Calculated properties

We ran r2SCAN+rVV10//rev-vdW-DF2 on solid B3S3Br3 (SMILES BrB1SB(Br)SB(Br)S1) (P21/c molecular crystal with 4 formula units in the primitive unit cell) (remark: the same calculation in rev-vdW-DF2 missed its lab check on differences between like compounds; melting and decomposition are ignored) and found that its log10 of the 25 °C saturation vapor pressure in Pa is 0.1, its log10 of the 50 °C saturation vapor pressure in Pa is 1.2, its log10 of the 100 °C saturation vapor pressure in Pa is 3.0, its log10 of the 150 °C saturation vapor pressure in Pa is 4.4 and its T_sub at a vapor pressure of 1 Torr is 347 K.
When solid Al2(NHtBu)2Cl4 (molecular crystal, space group P21/c, 2 formula units per primitive cell, hypothetical packing copied from the Ga analogue) is calculated with r2SCAN+rVV10//rev-vdW-DF2 (remark: the same calculation in rev-vdW-DF2 missed its lab check on differences between like compounds; melting and decomposition are ignored; a very soft mode may overstate the entropy and pressure), the log10 of the 100 °C saturation vapor pressure in Pa is 0.3.
We ran PBE0-D4//rev-vdW-DF2 on solid Hg(SiMe3)2 (molecular crystal, space group Ccce, 4 formula units per primitive cell) (remark: the same calculation in rev-vdW-DF2 missed its lab check on differences between like compounds; melting and decomposition are ignored; this method overstates metal-organics' vapor pressures, on average over tenfold; a very soft mode may overstate the entropy and pressure) and found that its log10 of the 25 °C saturation vapor pressure in Pa is 1.2, its log10 of the 75 °C saturation vapor pressure in Pa is 3.3, its log10 of the 125 °C saturation vapor pressure in Pa is 4.8 and its T_sub at a vapor pressure of 1 Torr is 319 K.
We ran r2SCAN+rVV10//rev-vdW-DF2 on solid Cu2(C9H19N2O)2 (C9H19N2O has SMILES CCOC(=NC(C)C)[N-]C(C)C) (molecular crystal, space group P21/c, 2 formula units per primitive cell) (remark: the same calculation in rev-vdW-DF2 missed its lab check on differences between like compounds; melting and decomposition are ignored; a very soft mode may overstate the entropy and pressure) and found that its log10 of the 25 °C saturation vapor pressure in Pa is -7.3, its log10 of the 100 °C saturation vapor pressure in Pa is -1.7, its log10 of the 150 °C saturation vapor pressure in Pa is 0.9 and its log10 of the 200 °C saturation vapor pressure in Pa is 2.9.
We ran rev-vdW-DF2 on solid Cu(C11H19O2)(C8H18Si2) (C11H19O2 has SMILES CC(C)CC(=O)C=C([O-])C(C)(C)C, C8H18Si2 has SMILES C[Si](C)(C)C#C[Si](C)(C)C) (molecular crystal, space group P21/c, 4 formula units per primitive cell) (remark: this method missed its lab check on differences between like compounds; melting and decomposition are ignored; this method overstates metal-organics' vapor pressures, on average over tenfold; a very soft mode may overstate the entropy and pressure; this functional's sublimation energies depend on the pseudopotentials) and found that its log10 of the 75 °C saturation vapor pressure in Pa is -0.5.
When solid Ga(C8H14NO)(NMe2)2 (C8H14NO has SMILES CC([O-])=CC(C)=NC(C)C) (molecular crystal, space group P21/c, 4 formula units per primitive cell) is calculated with rev-vdW-DF2 (remark: this method missed its lab check on differences between like compounds; melting and decomposition are ignored; this method overstates metal-organics' vapor pressures, on average over tenfold; this functional's sublimation energies depend on the pseudopotentials), the log10 of the 25 °C saturation vapor pressure in Pa is -1.6, the log10 of the 50 °C saturation vapor pressure in Pa is -0.1, the log10 of the 100 °C saturation vapor pressure in Pa is 2.5, the log10 of the 150 °C saturation vapor pressure in Pa is 4.4 and the T_sub at a vapor pressure of 1 Torr is 366 K.
When solid Ru(C17H29)(CO)2H (C17H29 has SMILES CC(C)c1c[c-](C(C)C)c(C(C)C)c1C(C)C) (C2/c molecular crystal, primitive cell of 4 formula units, disorder represented by an ordered model) is calculated with rev-vdW-DF2 (remark: this method missed its lab check on differences between like compounds; melting and decomposition are ignored; this method overstates metal-organics' vapor pressures, on average over tenfold; this functional's sublimation energies depend on the pseudopotentials), the log10 of the 25 °C saturation vapor pressure in Pa is -2.8, the log10 of the 75 °C saturation vapor pressure in Pa is 0.1, the log10 of the 125 °C saturation vapor pressure in Pa is 2.3, the log10 of the 175 °C saturation vapor pressure in Pa is 3.9 and the T_sub at a vapor pressure of 1 Torr is 394 K.